RhPdIn2 (P4/mmm), started as P4/mmm (form 2) by PBEsol => transverse acoustic velocity vT in polycrystalline form 1.840 km/s, θD from elastic constants 242.4 K
monoclinic GeO2 (No. 12) by SCAN => calculated minimum direct band gap 2.952 eV [observed: GeO2 (rutile, P42/mnm): band gap = 4.68 eV]
Fr2HfCl6 (P-3m1) by SG4 => me* 2.11 mₑ
hexagonal Ni7Si (No. 187) by LDA (remark: without LO-TO splitting) => highest phonon wavenumber at q = 0 (without LO–TO splitting) 338 cm^-1
ordered In0.75Ga0.25Te, freestanding sheet by PBEsol => me* 0.18 mₑ
FePt2Mn6 (C2/m) by MACE-MPA-0 (machine-learned potential) (remark: not the ground state) => average volume per atom 12.8 Å^3/atom
C2H6N4Se2 (P21/c), at 1.5 GPa by r2SCAN+D3(BJ) => me* 2.79 mₑ
orthorhombic BaPdRhGe2 (No. 22), P = 1.5 GPa by PET-OMat-S (machine-learned potential) (remark: doubtful: it relaxed to a cell whose proportions differ from the given one's by over 8%) => average volume per atom 21.8 Å^3/atom
BeCu2SnSe4 (Aem2) by r2SCAN => average volume per atom 21.8 Å^3/atom
monoclinic CrF5 (No. 12) by r2SCAN+D3(BJ) => maximum local spin moment 1.051 Bohr magnetons
orthorhombic Sc4SiPS2 (No. 67) by PBEsol => average volume per atom 18.0 Å^3/atom
Au4MnTe4 (I-42m) by r2SCAN+rVV10 => D(E) averaged from about 0.2 eV below to about 0.2 eV above EF 0.414 states/eV per atom, spin polarization near the Fermi level 21.71 %, maximum local spin moment 4.343 Bohr magnetons
cubic Ca3IrO6 (No. 225) by PBEsol (remark: doubtful) => E_form -2.03 eV atom⁻¹
Sc2LiCu2 (I4/mmm) by r2SCAN => E_form -0.09 eV atom⁻¹
orthorhombic WIrO4 (No. 65), +0.5% isotropic strain within the (100) plane by PET-OMAD-S (machine-learned potential) => average volume per atom 11.0 Å^3/atom
orthorhombic Cs2AuBi (No. 63), -3% isotropic strain within the (100) plane by r2SCAN => reciprocal of the direction-averaged inverse hole effective mass 1.453 mₑ, E_strain 8.479 meV/atom, mean biaxial stress (tension positive) -1.008 GPa